DFT results

interstitial H near the interface of orthorhombic Hf0.5Zr0.5O2(100) on amorphous Al2O3, 6.4 Å into the orthorhombic Hf0.5Zr0.5O2 from interface 1, bonded to 1 O at charge +1, bonded to 1 Hf + 2 Zr at charge -1
functional: HSE06
remark: one site in one model; a metastable level; the H stays a proton, with its electrons on the stack's own atoms; this method missed its lab check; includes rebonding
optical (0 → +1) transition level above the o-Hf₀.₅Zr₀.₅O₂ VBM: 3.72 eV
E_relax after vertical transition (0 → +1): 1.43 eV
total mass-weighted displacement, +1/0: 2.8 amu^½ Å